1. Pt$_{2}$NiTa (Pmmn): DFT (r2SCAN) average volume per atom 14.5 Å³/atom
2. GaTh2Hf3N3 (Cmcm): DFT (r2SCAN) average volume per atom 16.9 Å³/atom
3. Zn2ZrTiN4 (Pc): HSEsol average volume per atom 11.2 Å³/atom
4. YGeTe$_{3}$ (C2/m): DFT (r2SCAN) average volume per atom 36.0 Å³/atom